TaIr (space group Pmma), Ca substituting for Ta (site 1 of 2), 1 in 12 by HSE06 hybrid DFT (remark: doubtful: it includes the strain energy of another functional's geometry) -> substitutional energy 2.28 eV
monoclinic calcium orthovanadate (space group C2/m, #12), Sn on the Ca site (site 2 of 2), 1 in 12 by r²SCAN+rVV10 -> substitutional energy 5.06 eV
orthorhombic K4Re2OCl10 (space group Fmmm, #69), Tc on the Re site, 1 in 4 by GGA-PBEsol (remark: not the ground state; doubtful: the cells may be in different spin or electronic states, so their differences needn't come from the stated change) -> substitutional energy -0.69 eV
orthorhombic Nb2Pd (space group Fmmm, #69), Mo on the Nb site, 1 in 18 by r2SCAN meta-GGA -> substitutional energy 0.18 eV
monoclinic NaCoNi2O6 (space group C2/m, #12), Cl on the O site (site 1 of 2), 1 in 30 by GGA-PBEsol -> substitutional energy 1.29 eV
orthorhombic magnesium orthosilicate (space group Cmc2_1, #36), Rh on the Si site, 1 in 6 by r2SCAN meta-GGA -> substitutional energy 6.15 eV
monoclinic Li2SnGeS4 (space group Cm, #8), Ga on the Ge site, 1 in 4 by r²SCAN+rVV10 -> substitutional energy -0.03 eV
monoclinic SnSb4Se7 (space group P2_1/m, #11), In on the Sn site, 1 in 4 by BEEF-vdW (remark: doubtful: it includes the strain energy of another functional's geometry) -> substitutional energy 0.53 eV
HfSnS2Se2 (space group P3m1), Br substituting for Se (site 2 of 4), 1 in 16 by SG4 (remark: doubtful: it includes the strain energy of another functional's geometry) -> substitutional energy -0.36 eV
wurtzstannite CZTS, Pb on the Sn site, 1 in 4 by PET-OMat-S (machine-learned potential) -> substitutional energy 0.77 eV
D019 WIr3, Fe on the W site, 1 in 6 by DFT-LDA (remark: doubtful: it includes the strain energy of another functional's geometry) -> substitutional energy 1.16 eV
ZrTi3V8 (space group P3m1), Hf substituting for V (site 1 of 4), 1 in 24 by MACE-MPA-0 (machine-learned potential) -> substitutional energy 1.00 eV
monoclinic Ta2Nb5 (space group C2/m, #12), Sn on the Nb site (next to 9 Nb and 5 Ta), 1 in 20 by r2SCAN meta-GGA (remark: doubtful) -> substitutional energy -0.50 eV
monoclinic Sb2AsS2 (space group C2/m, #12), Nb on the Sb site (3-fold site), 1 in 12 by HSE06+D3(BJ) -> substitutional energy 0.48 eV
Hf2Ti6C5 (space group Cm), V substituting for Hf (4-fold site), 1 in 4 by r²SCAN+SOC (remark: doubtful: it includes the strain energy of another functional's geometry) -> substitutional energy 0.45 eV
tetragonal zinc titanium nitride (space group I-42d, #122), C on the N site, 1 in 16 by GGA-PBEsol -> substitutional energy 4.10 eV